Computed values

ScSiTe₃ [P3̄1m, no. 162] | DFT-LDA (remark: doubtful: it includes the strain energy of another functional's geometry) | formation enthalpy: -0.66 eV/atom
Bi₂AuAs [R3m, no. 160] | DFT (PBEsol) | formation enthalpy: 0.06 eV/atom
AgBSe2 [I-42d] | MS1 | formation enthalpy: -0.06 eV/atom
Ga4B2As5Sb [P3m1] | rSCAN (remark: doubtful: the cell isn't fully relaxed) | formation enthalpy: -0.07 eV/atom
ZnWN2 [P63/mmc] | DFT (PBEsol) | formation enthalpy: -0.41 eV/atom
CdSbO3 [R3] | HSE06 hybrid DFT | formation enthalpy: -1.17 eV/atom
BaAl2Si2 [I4/mmm] | DFT (PBEsol) | formation enthalpy: -0.34 eV/atom
Bi4SSeTe4 [Cm] | rVV10 | formation enthalpy: -0.27 eV/atom